| Formula | Case | Method | Remark | Total ionisation cross section σ_ion for 200 eV electrons [Å²] | Total ionisation cross section σ_ion for 500 eV electrons [Å²] | Total ionisation cross section σ_ion for 1000 eV electrons [Å²] |
|---|---|---|---|---|---|---|
| gaseous HCl | name: hydrogen chloride | binary-encounter-Bethe (BEB) theory on Hartree-Fock orbitals with an ωB97M-V threshold | not checked against measurements | 2.76 | 1.58 | 0.943 |